First-principles data

Within DFT (r2SCAN), a (02-21)-oriented OsW3Zr2 surface (R-3m) is found to have a WF of 4.31 eV.
Within DFT (r2SCAN), a (331)-oriented PtSi2 surface (Fm-3m) is found to have a WF of 4.75 eV.
Within DFT (r2SCAN), a (11-20)-oriented AlFe3Ta2Sb surface (R3m) (ISPIN = 1) is found to have a WF of 4.37 eV.
The (10-1) surface of Zr4Ni2In5 (P2/m) (no spin) was studied in DFT (r2SCAN), where its WF equals 4.47 eV.
Within DFT (r2SCAN), a (11-20)-oriented Al6Be3Co2Th surface (P6/mmm) (ISPIN = 1) is found to have a WF of 3.97 eV.
a (001)-oriented Ga2Ni12CoSb surface (P4/mmm) was studied in DFT (r2SCAN), where its WF equals 4.33 eV.
a (111)-oriented MoW surface (Cmmm) was studied in DFT (r2SCAN), where its WF equals 4.71 eV.
a (311)-oriented Ir2ZrSc surface (P4/mmm) was studied in DFT (r2SCAN), where its WF equals 3.57 eV.
Within DFT (r2SCAN), a (321)-oriented AlCu12 surface (Im-3) is found to have a WF of 4.45 eV.
a (311)-oriented Sn2GeN4 surface (Fd-3m) was studied in r²SCAN+rVV10, where its WF equals 6.16 eV.
a (21-1)-oriented Ti5O surface (C2/c) was studied in DFT (r2SCAN), where its WF equals 3.45 eV.
a (013)-oriented Ir3RhSi2 surface (P21/m) was studied in DFT (r2SCAN), where its WF equals 5.11 eV.
a (001)-oriented Sn3MgBa3 surface (Pmmn) was studied in DFT (r2SCAN), where its WF equals 1.74 eV.
a (103)-oriented AlMnZr surface (Imma) was studied in DFT (r2SCAN), where its WF equals 4.03 eV.
a (001)-oriented NiTe3 surface (C2/m) (ISPIN = 1) was studied in r²SCAN+rVV10, where its WF equals 4.47 eV.
A (107)-oriented surface of PtBi2 (platinum dibismuthide) (I4/mmm) was studied in r²SCAN+rVV10, where its WF equals 3.96 eV.
a (01-13)-oriented Hf2BaN3 surface (P-3m1) was studied in DFT-PBEsol, where its WF equals 2.13 eV.
Within DFT (r2SCAN), a (110)-oriented surface of CoAl (cobalt monoaluminide) (P213) is found to have a WF of 4.38 eV.
a (001)-oriented Sn2La2BaSe surface (Pmmn) was studied in r²SCAN+rVV10, where its WF equals 1.99 eV.
Within DFT (r2SCAN), a (001)-oriented AgBa2Si3 surface (Fddd) is found to have a WF of 1.69 eV.
Within r²SCAN+rVV10, the (11-22) surface of AcAu2 (P6/mmm) is found to have a WF of 3.14 eV.
a (112)-oriented Cu2Te3 surface (C2/m) was studied in r²SCAN+rVV10, where its WF equals 5.00 eV.
Within r²SCAN+rVV10, a (112)-oriented HgAgZr4Hf2 surface (Pmmm) is found to have a WF of 3.77 eV.
Within r²SCAN+rVV10, a (001)-oriented CdHgCuTe3 surface (C2/m) is found to have a WF of 6.11 eV.
a (151)-oriented WV surface (Cmmm) was studied in DFT (r2SCAN), where its WF equals 4.53 eV.
The (210) surface of ZrNbN2 (P4/nmm) was studied in DFT (r2SCAN), where its WF equals 2.70 eV.
Within DFT (r2SCAN), a (112)-oriented W7Ti surface (P4/mmm) is found to have a WF of 4.81 eV.
a (100)-oriented In2Pt2Sc surface (Pmmn) was studied in DFT (r2SCAN), where its WF equals 4.21 eV.
The (11-3) surface of Ti2Pd5 (C2/c) was studied in DFT (r2SCAN), where its WF equals 4.48 eV.
The (310) surface of Mn2Ga5 (P4/mbm) was studied in DFT (r2SCAN), where its WF equals 4.36 eV.
a (105)-oriented ThCr2Si2-type Co2SrSi2 surface (I4/mmm) (ISPIN = 1) was studied in DFT-PBEsol, where its WF equals 3.04 eV.
Within DFT (r2SCAN), a (100)-oriented Cs5Ge3 surface (P-4b2) is found to have a WF of 1.51 eV.